Computed values

When VSiGe (P3₂12, trigonal) is calculated with HSE06, the ΔE_f is -0.3 eV/atom.

We ran WC on Mo₂BaO₄ (Imma, orthorhombic) (remark: doubtful) and found that its directionally averaged hole effective mass (harmonic mean) is 1.658 m0.

When ordered In₀.₇₅Al₀.₂₅As (R3m, rhombohedral) is calculated with HSE06, the a is 4.242 Å, the c is 41.62 Å, the ρ_calc is 5.154 g/cm³ and the average distance from each atom to its closest neighbor is 2.569 Å.

We ran PET-OMat-S (machine-learned potential) on Cu₄AuZr (F4̄3m, cubic) and found that its cell volume per atom is 14 A^3/atom.

We ran r2SCAN on Zr2CS (R3m) and found that its ΔE_f is -1.6 eV/atom.

We ran B1WC on α-quartz germania (P3₁21, trigonal) and found that its calculated lowest direct band-gap energy E_dir is 5.340 eV. Experiment gives GeO2 (P3121) a band gap of 6.6 eV (hexagonal, quartz type).

When AlMo₃Nb₃Ta (R3, rhombohedral) is calculated with PBEsol, the cell volume per atom is 16 A^3/atom.

When PdPtTi₂ (P4/mmm, tetragonal) is calculated with MACE-MPA-0 (machine-learned potential), the ΔE_f is -0.7 eV/atom.